KTaO3 (space group R-3) / DFT-r2SCAN / in-plane strain for the best match to the GaN(0001) substrate without symmetry breaking 1.4 % / MCIA on GaN(0001) (mismatch ≤ 2%) 26 Å² / in-plane strain for the best simple symmetry-conserving match to (0001)-oriented GaN 1.4 % / in-plane strain for the best simple epitaxial match to (0001)-oriented GaN 1.4 %
Ta4Ni4B3 (space group P-6m2) / DFT-r2SCAN / in-plane strain for the best match to the GaN(0001) substrate without symmetry breaking 0.5 % / MCIA on GaN(0001) (mismatch ≤ 2%) 35 Å² / in-plane strain for the best simple symmetry-conserving match to (0001)-oriented GaN 0.5 % / in-plane strain for the best simple epitaxial match to (0001)-oriented GaN 0.5 %
ZnCr5S6 (space group P-31m) / DFT-r2SCAN / in-plane strain for the best match to the GaN(0001) substrate without symmetry breaking 3.7 % / MCIA on GaN(0001) (mismatch ≤ 2%) 238 Å² / in-plane strain for the best simple symmetry-conserving match to (0001)-oriented GaN 3.7 % / in-plane strain for the best simple epitaxial match to (0001)-oriented GaN 3.7 %
NaSi2N3 (space group P31) / DFT-r2SCAN / in-plane strain for the best match to the GaN(0001) substrate without symmetry breaking 1.1 % / MCIA on GaN(0001) (mismatch ≤ 2%) 26 Å² / in-plane strain for the best simple symmetry-conserving match to (0001)-oriented GaN 1.1 % / in-plane strain for the best simple epitaxial match to (0001)-oriented GaN 1.1 %